CaPd3V4O12 (R-3) | r²SCAN+U | imaginary part of the dielectric constant due to interband transitions at 0.5 eV: 4.7 | imaginary part of the dielectric constant due to interband transitions at 0.75 eV: 9.7 | imaginary part of the dielectric constant due to interband transitions at 1 eV: 12 | imaginary part of the dielectric constant due to interband transitions at 1.25 eV: 9.9 | imaginary part of the dielectric constant due to interband transitions at 1.5 eV: 7.5 | imaginary part of the dielectric constant due to interband transitions at 2 eV: 4.9